In-Ga-O in the amorphous phase (In:Ga at. ratio 2:1), O atom (bonded to 2 In and 1 Ga; 2.42 Å from the defect) at interstitial H (charge -1; as a hydroxyl; nearest metals In at 2.6 Å, In at 2.6 Å, In at 2.8 Å, In at 2.9 Å and In at 3.3 Å) by LAK on r2SCAN geometries (remark: such values missed their lab check; a learned potential made the glass; metals trap two of the electrons, and in HSE06 such forms are almost never as stable as charge +1) => quadrupole coupling C_Q of ¹⁷O 4.05 MHz
amorphous In-Ga-Zn oxide (In:Ga:Zn = 2:1:3), O atom (bonded to 1 In, 1 Ga and 1 Zn; to 1 In, 1 Ga and 2 Zn without the defect; 3.36 Å from the defect) at an O vacancy (charge +2; the missing O was bonded to 2 In and 1 Zn; nearest metals Zn at 2.3 Å, In at 2.3 Å, In at 2.8 Å, In at 3.1 Å and In at 3.2 Å) by LAK on r2SCAN geometries (remark: such values missed their lab check; a learned potential made the glass) => quadrupole coupling C_Q of ¹⁷O 4.54 MHz
Ga-Zn-O in the amorphous phase (Ga:Zn at. ratio 1:2), O atom (bonded to 1 Ga and 3 Zn; 4.00 Å from the defect) at interstitial H (charge +1; as a hydroxyl; nearest metals Zn at 2.3 Å, Zn at 2.4 Å, Ga at 2.5 Å, Zn at 2.5 Å and Zn at 2.5 Å) by HSE06 on r2SCAN geometries (remark: such values missed their lab check; a learned potential made the glass) => quadrupole coupling C_Q of ¹⁷O -3.59 MHz
amorphous InGaZnO_x (In/Ga/Zn molar ratio 2/1/1), O atom (bonded to 1 In, 1 Ga and 1 Zn; 1.80 Å from the defect) at interstitial H (charge +1; as a hydroxyl; nearest metals Zn at 2.5 Å, In at 2.5 Å, Ga at 2.7 Å, In at 2.7 Å and In at 2.9 Å) by DFT-r2SCAN (remark: such values missed their lab check; a learned potential made the glass; includes a lasting rearrangement of the glass) => quadrupole coupling C_Q of ¹⁷O 4.65 MHz, field-gradient asymmetry η 0.85
amorphous InGaZnO_x (In/Ga/Zn molar ratio 1/2/1), O atom (bonded to 2 In and 1 Ga; 2.91 Å from the defect) at an O vacancy (charge 0; the missing O was bonded to 1 In and 2 Ga; nearest metals Ga at 1.4 Å, Ga at 1.5 Å, In at 3.3 Å, In at 3.4 Å and Ga at 3.5 Å) by HSE06 on r2SCAN geometries (remark: such values missed their lab check; a learned potential made the glass; includes a lasting rearrangement of the glass) => quadrupole coupling C_Q of ¹⁷O 6.18 MHz
Ga-Zn-O in the amorphous phase (Ga:Zn at. ratio 1:1), O atom (bonded to 2 Ga and 2 Zn; 2.67 Å from the defect) at interstitial H (charge -1; as H on metal; nearest metals Zn at 1.6 Å, Zn at 1.8 Å, Ga at 2.8 Å, Zn at 2.9 Å and Zn at 2.9 Å) by LAK on r2SCAN geometries (remark: such values missed their lab check; a learned potential made the glass; usually not the lowest form at this charge) => quadrupole coupling C_Q of ¹⁷O 3.08 MHz
In-Ga-O in the amorphous phase (In:Ga at. ratio 1:2), O atom (bonded to 2 In and 1 Ga; 3.41 Å from the defect) at an O vacancy holding two H (charge +2; as one H on metal and a hydroxyl; the missing O was bonded to 2 Ga; nearest metals Ga at 1.8 Å, Ga at 2.0 Å, Ga at 2.7 Å, In at 3.3 Å and In at 3.5 Å) by LAK on r2SCAN geometries (remark: such values missed their lab check; a learned potential made the glass) => quadrupole coupling C_Q of ¹⁷O 5.26 MHz
In-Zn-O in the amorphous phase (In:Zn at. ratio 5:1), O atom (bonded to 2 In and 1 Zn at 1.95 to 2.15 Å), sample 7, generated by quenching, no defect introduced by HSE06 on r2SCAN geometries (remark: such values missed their lab check; a learned potential made the glass) => quadrupole coupling C_Q of ¹⁷O -3.43 MHz
amorphous In-Ga-Zn oxide (In:Ga:Zn = 1:4:1), O atom (bonded to 1 In and 2 Ga; 2.61 Å from the defect) at an O vacancy holding two H (charge +2; as one H on metal and a hydroxyl; the missing O was bonded to 2 Ga and 1 Zn; nearest metals Ga at 1.9 Å, Ga at 2.2 Å, Zn at 2.6 Å, Ga at 3.0 Å and Ga at 3.6 Å) by HSE06 on r2SCAN geometries (remark: such values missed their lab check; a learned potential made the glass) => quadrupole coupling C_Q of ¹⁷O 5.35 MHz
In-Zn-O in the amorphous phase (In:Zn at. ratio 1:5), O atom (bonded to 3 In and 1 Zn; 3.24 Å from the defect) at an O vacancy (charge 0; the missing O was bonded to 2 In and 2 Zn; nearest metals In at 1.2 Å, Zn at 2.0 Å, In at 2.5 Å, Zn at 2.7 Å and Zn at 3.6 Å) by DFT-r2SCAN (remark: such values missed their lab check; a learned potential made the glass) => quadrupole coupling C_Q of ¹⁷O -2.45 MHz, field-gradient asymmetry η 0.88
amorphous Ga-Zn oxide (Ga:Zn = 5:1), O atom (bonded to 3 Ga; 3.46 Å from the defect) at an O vacancy holding one H (charge +1; as H on metal; the missing O was bonded to 3 Ga; nearest metals Ga at 1.7 Å, Ga at 1.8 Å, Ga at 2.6 Å, Ga at 3.3 Å and Ga at 3.4 Å) by LAK on r2SCAN geometries (remark: such values missed their lab check; a learned potential made the glass; includes a lasting rearrangement of the glass) => quadrupole coupling C_Q of ¹⁷O 4.02 MHz
amorphous InGaZnO_x (In/Ga/Zn molar ratio 5/1/6), O atom (bonded to 2 In and 1 Zn; 2.99 Å from the defect) at an O vacancy with one H 2.7 Å away (charge -1; as H on metal; the missing O was bonded to 2 In and 2 Zn; the metals nearest to the vacant site are In at 1.7 Å, Zn at 1.9 Å, In at 2.0 Å, Zn at 2.7 Å and Ga at 3.6 Å) by LAK on r2SCAN geometries (remark: such values missed their lab check; a learned potential made the glass; it may ionize in a larger cell; metals trap two of the electrons, and in HSE06 such forms are almost never as stable as charge +1) => quadrupole coupling C_Q of ¹⁷O 3.90 MHz